Simulation summary

Te-alloyed polar Pca2₁ Hf0.5Zr0.5O2 with Te on 12.5% of cation sites, stress-free, one Hf14Zr14Te4O64 SQS, monodomain, 1 = long axis, 3 = polarization direction with fluorite as the nonpolar reference / DFT (r2SCAN) (remark: not checked against measurements) / e31 -1.69 C/m2 / e32 -1.04 C/m2 / e15 -0.49 C/m2 / e24 0.70 C/m2
Pca2₁ ZrO2 with 18.8% Lu on cation sites, compensated by vacancies on 4.69% of O sites, stress-free, one Zr26Lu6O61 SQS, monodomain, 1 = long axis, 3 = polarization direction with fluorite as the nonpolar reference / r2SCAN+rVV10 (remark: not checked against measurements; the polar phase is strongly distorted) / e31 0.47 C/m2 / e32 -0.75 C/m2 / e15 0.20 C/m2 / e24 0.56 C/m2